Computed values

At the Boltzmann equation in the hybrid HSE06, with P's mass set to 10.8 level, B6P [No. 166] (temperature: 300, grain: 20, mass of: P, mass: 10.8) shows an average lattice thermal conductivity at 300 K for a grain size of 20 nm (BTE, HSE06, atomic mass of one element changed) of 16.22 W/mK.